Simulation summary

With MACE-MPA-0 (machine-learned potential), we obtain for trigonal CsMnVCl6 (space group P312) an E_f of -1.5 eV per atom.
With HSE06, we obtain for a neutral Al vacancy (VAl) in tetragonal CoCu6Al (space group P4/mmm) (32-atom cell, chemical potentials of the pure elements) (remark: doubtful: it includes the strain energy of another functional's geometry) a formation enthalpy of 1.4 eV.
Calculations on a Ca dopant on an In site (CaIn) (site 2 of 2) in InSb-IV (space group Cmcm) (8.33% Ca doping) with MN15-L yield a density of states within about 0.4 eV of the Fermi energy of 0.361 states/eV per atom.
Calculations on a N dopant on an O site (NO) (6-fold site) in A-type Y2O3 (space group P-3m1) (substitution level 1/18) with GW (G₀W₀@HSE06) yield a calculated widest gap in the density of states around E_F of 2.724 eV and a calculated electronic gap between occupied and empty levels of 2.527 eV. As measured, undoped Y2O3 (cubic, Ia-3) has a band gap of 5.6 eV.
With PBEsol, we obtain for tetragonal Hf4Rh3Zn (space group I4/mmm) a density of states within about 0.2 eV of the Fermi energy of 0.724 states/eV per atom, a polycrystalline shear modulus in the Voigt-Reuss-Hill approximation of 43.85 GPa, a VRH Young's modulus of 120.2 GPa, an elastic constant C11 of 230.7 GPa, an elastic constant C12 of 115.2 GPa and an elastic constant C13 of 129.1 GPa.
With HSE06, we obtain for a neutral Ti vacancy (VTi) in tetragonal Ti2Pt9Zn (space group P4/mmm) (24-atom cell, chemical potentials of the pure elements) (remark: doubtful: it includes the strain energy of another functional's geometry) a formation enthalpy of 5.2 eV.
Calculations on an In dopant on a Mg site (InMg) (10-fold site) in orthorhombic SrMg5Zn2 (space group Immm) (substitution level 1/15) with HSE06 yield a substitutional energy of -0.5 eV.
With PBEsol, we obtain for triclinic Bi3Sb2Se2 (space group P-1) a mean atomic volume of 31 Å^3/atom.
With HSE06, we obtain for monoclinic MgLi2SiSTe3 (space group Cm) (remark: doubtful) a harmonic mean of the directional hole effective masses of 0.691 m₀.
Calculations on a neutral native Al interstitial (Al_i) in orthorhombic YPdAl (24-site supercell) with HSE06 yield a density of states within about 0.4 eV of the Fermi energy of 0.417 states/eV per atom.
Calculations on tetragonal Ir2CuO6 (space group P42/mnm) with PBEsol+DMFT yield a largest lasting magnetic moment of any d shell in the paramagnetic regime of 0.352 μB, a largest instantaneous d-shell magnetic moment of 0.918 μB and a quasiparticle mass renormalisation of 1.300.
With r2SCAN, we obtain for B1 CaPo a calculated band gap E_g of 1.8 eV.